Simulation summary

Sr<sub>3</sub>Ta<sub>2</sub>O<sub>7</sub> (I4/mmm), neutral B at an interstitial site, 24-atom cell by optPBE-vdW -> mean density of states in a window of roughly ±0.4 eV centred on E<sub>F</sub> 0.123 states/eV per atom
Cd<sub>3</sub>Zn<sub>2</sub>S<sub>3</sub>Te<sub>2</sub> (I-4m2) by r2SCAN -> volume 26.5 Å³/atom
Zr<sub>2</sub>TaSe<sub>6</sub> (R-3), 2D form, 2 layers by LDA -> calculated bandgap energy 0.00 eV
B1 cadmium monosulfide by HSE06 -> calculated largest spacing between adjacent energy levels near the Fermi level 1.178 eV, calculated energy gap between occupied and unoccupied states 1.178 eV [measured: CdS (phase not stated): band gap 2.42 eV (direct, bulk)]
Au<sub>5</sub>Cu, thin (100)-oriented layer, about 10 Å thick, with Zn for the outermost Au by WC (remark: doubtful) -> mean density of states in a window of roughly ±0.2 eV centred on E<sub>F</sub> 0.321 states/eV per atom
hexagonal trisodium phosphide (P6<sub>3</sub>/mmc), neutral vacancy on the P sublattice, 24-atom cell, P-rich by BLYP -> E<sub>form</sub> 3.23 eV
Al<sub>2</sub>SbBi (I-42d), (110) face, 4.4 Å film by PBEsol -> calculated lowest direct bandgap 1.413 eV
Sr<sub>6</sub>RhSb<sub>2</sub> (P-62m), (10-10) face, 15.0 Å film by HSE06 -> calculated bandgap energy 0.00 eV
YTi2S4I (P4/mmm), (101) surface, 12.4 Å film by PET-OMAD-S (machine-learned potential) -> γ<sub>surf</sub> 0.29 J m-2
YCoAl<sub>2</sub> (Cmcm), (001) face, 7.0 Å film by SOGGA -> E<sub>vac</sub> − E<sub>F</sub> 3.95 eV
Ti<sub>2</sub>MoSeTe<sub>5</sub> (Cm) by HSE12 -> calculated bandgap energy 0.00 eV
Ti<sub>5</sub>Nb<sub>5</sub>Mo<sub>2</sub> (C2/m), neutral Ti antisite on the Nb site (next to 4 Nb and 10 Ti), 36-atom cell, from the pure elements by r2SCAN+D3(BJ)-ATM -> E<sub>form</sub> 0.12 eV
YIrAl<sub>4</sub>Si<sub>2</sub> (P4/mmm) by PBEsol -> mean density of states in a window of roughly ±0.4 eV centred on E<sub>F</sub> 0.323 states/eV per atom
Cu<sub>6</sub>InO<sub>8</sub> (Fm-3m), substitutional C impurity at the O site, 12.5% C by PBEsol -> mean density of states in a window of roughly ±0.4 eV centred on E<sub>F</sub> 0.402 states/eV per atom
Cd<sub>3</sub>STe<sub>2</sub> (P3m1) by RS-DDH -> calculated largest spacing between adjacent energy levels near the Fermi level 1.019 eV, calculated energy gap between occupied and unoccupied states 1.019 eV
BaCaSn<sub>2</sub>O<sub>6</sub> (Pmn2<sub>1</sub>), neutral vacancy on the O sublattice (site 2 of 4), 40-atom cell by HISS -> calculated energy gap between occupied and unoccupied states 2.002 eV
SrSi<sub>6</sub> (Cmcm), substitutional Ni impurity at the Si site (site 2 of 3), 1 in 36 by r2SCAN -> unit cell dimension a 4.300 angstrom, unit-cell parameter b 10.50 angstrom, c-axis length 11.97 angstrom, ⟨d⟩ from the doped site to its 4 NNs 2.225 angstrom, ΔV<sub>atom</sub>/V<sub>atom</sub> 0.051 %
TiCoGe (P31m), substitutional Ru impurity at the Ge site (next to 3 Co and 6 Ti), 1 in 9 by r2SCAN -> unit cell dimension a 6.404 angstrom, c-axis length 3.477 angstrom, ⟨d⟩ from the doped site to its 9 NNs 2.546 angstrom
HfNiGe (Pnma) by r2SCAN+rVV10 -> mean density of states in a window of roughly ±0.4 eV centred on E<sub>F</sub> 0.352 states/eV per atom
ScHf<sub>3</sub>Pt<sub>2</sub> (Pmc2<sub>1</sub>), (010) face, 8.1 Å film by MS0 -> mean density of states in a window of roughly ±0.2 eV centred on E<sub>F</sub> 1.052 states/eV per atom
YZr<sub>4</sub>Ru<sub>5</sub> (P4/mmm), (110) face, 4.6 Å film by r2SCAN+SOC (remark: doubtful: it includes the strain energy of another functional's geometry) -> γ<sub>surf</sub> 2.01 J m-2
Mn<sub>3</sub>Ga, thin (10-10)-oriented layer, about 9 Å thick by HSE06 (remark: not the ground state) -> net spin moment 2.69 μB/atom
Sc<sub>3</sub>Hf<sub>2</sub>NbN<sub>6</sub> (C2/m) by r2SCAN+D3(BJ) -> calculated bandgap energy 0.00 eV
Sc<sub>2</sub>IrPtIn<sub>4</sub> (Amm2), neutral Ir antisite on the In site (12-fold site), 24-atom cell by vdW-DF-cx -> mean density of states in a window of roughly ±0.4 eV centred on E<sub>F</sub> 0.499 states/eV per atom